Computed values

the fcc Rh(111) / 3.6 S atoms per nm² / fcc Rh(111) junction, listed from the bottom up, close-packed rows parallel, the two leads aligned by RPBE (remark: the same calculation in r2SCAN missed its lab check; an idealized interface; the parted faces rebuild) -> minimum work of separation 2.49 J/m^2
Al-terminated θ-CuAl₂(110)/Al₂-terminated θ-CuAl₂(110) interface with 8.2 × 10¹⁴ H atoms/cm², stack given from the bottom upwards, close-packed rows aligned by RPBE (remark: the same calculation in r2SCAN missed its lab check; an idealized interface) -> minimum work of separation 1.28 J/m^2
[11̄0] asymmetric tilt Σ3 (111̄)/(1̄1̄5) GB of C (diamond structure) by HSE (remark: not checked against measurements; a lower structure may exist; the boundary was relaxed in a higher electronic state) -> work of separation, W_sep 7.90 J/m^2
the fcc Cu(111) / 7.5 B atoms per nm² / fcc Cu(111) junction, listed from the bottom up, close-packed rows parallel, the two leads aligned by GGA-PBEsol (remark: the same calculation in r2SCAN missed its lab check; an idealized interface; the parted faces rebuild) -> minimum work of separation 2.92 J/m^2
the Σ13 (431)[-111] symmetric tilt grain boundary in fcc Au by r²SCAN (remark: not checked against measurements; may depend on the cell's size) -> work of separation, W_sep 1.72 J/m^2
Σ25 (430)[001] symmetric tilt grain boundary in diamond-cubic Ge by GGA-PBEsol (remark: not checked against measurements; may depend on the cell's size) -> work of separation, W_sep 1.66 J/m^2
Ir-Ir contact between fcc (111) faces with interfacial H at 6.9 at/nm², bottom-up layer sequence, 0° between close-packed rows, leads aligned with one another by RPBE (remark: the same calculation in r2SCAN missed its lab check; an idealized interface) -> minimum work of separation 3.29 J/m^2
Σ25 (534)/[112̄] symmetric tilt boundary in fcc aluminum by RPBE (remark: not checked against measurements) -> work of separation, W_sep 1.21 J/m^2
two hcp ruthenium(0001) electrodes joined by 28.1 oxygen atoms per square nanometre, stack given from the bottom upwards, close-packed rows aligned by RPBE (remark: the same calculation in r2SCAN missed its lab check; an idealized interface; a small or negative work is unsure; a lower structure may exist) -> minimum work of separation -0.09 J/m^2
the Σ9 (114)[1-10] symmetric tilt grain boundary in rock-salt HfN by RPBE (remark: not checked against measurements; the cut leaves faces that lie above the crystal's plain ones) -> work of separation, W_sep 2.28 J/m^2
the bcc W(110) / 3.5 Cl atoms per nm² / bcc W(110) junction, listed from the bottom up, close-packed rows parallel by r²SCAN (remark: this method missed its lab check; an idealized interface; a lower structure may exist) -> minimum work of separation 3.77 J/m^2
Σ5 (430)/(100)[001] asymmetric tilt grain boundary in CsCl-type RhAl by GGA-PBEsol (remark: not checked against measurements) -> work of separation, W_sep 3.38 J/m^2
Σ5 (001) twist grain boundary in C11b MoSi2 by RPBE (remark: not checked against measurements) -> work of separation, W_sep 2.17 J/m^2
(325̄1)-twin boundary in WC-prototype TaN by RPBE (remark: not checked against measurements) -> work of separation, W_sep 2.84 J/m^2
(314̄1) twin in hcp Re by GGA-PBEsol (remark: not checked against measurements) -> work of separation, W_sep 5.56 J/m^2
Σ31 (7-32)[11-2] symmetric tilt grain boundary in bcc Ta by r²SCAN (remark: not checked against measurements) -> work of separation, W_sep 4.53 J/m^2
(303̄4)-twin boundary in WC-prototype MoP by GGA-PBEsol (remark: not checked against measurements) -> work of separation, W_sep 3.58 J/m^2
TiN (B1) Σ3(557̄)/(1̄1̄3)[11̄0] ATGB by r²SCAN (remark: not checked against measurements) -> work of separation, W_sep 3.21 J/m^2
Σ3 (110) twist grain boundary in bcc Fe by r²SCAN (remark: not checked against measurements; r2SCAN probably overstates its magnetism) -> work of separation, W_sep 4.74 J/m^2
L12-Al₃Sc(111)/N (11.5 nm⁻²)/L12-Al₃Sc(111) stack, bottom-up layer sequence, 0° between close-packed rows, leads aligned with one another by GGA-PBEsol (remark: the same calculation in r2SCAN missed its lab check; an idealized interface; the parted faces rebuild) -> minimum work of separation 2.57 J/m^2
Σ5 (210)[001] symmetric tilt grain boundary in rock-salt TiC by RPBE (remark: not checked against measurements) -> work of separation, W_sep 2.76 J/m^2
Σ33 [112̄](714) symmetrical tilt grain boundary in body-centered cubic niobium by RPBE (remark: not checked against measurements) -> work of separation, W_sep 3.04 J/m^2
the Σ3 (111)[1-10] symmetric tilt grain boundary in rock-salt ZrN by GGA-PBEsol (remark: not checked against measurements) -> work of separation, W_sep 6.30 J/m^2
Si-terminated fluorite CoSi₂(111)/B/Si-terminated fluorite CoSi₂(111) junction with 8.2 B atoms/nm², bottom to top, close-packed rows parallel, leads twinned by r²SCAN (remark: this method missed its lab check; an idealized interface; the parted faces rebuild) -> minimum work of separation 2.98 J/m^2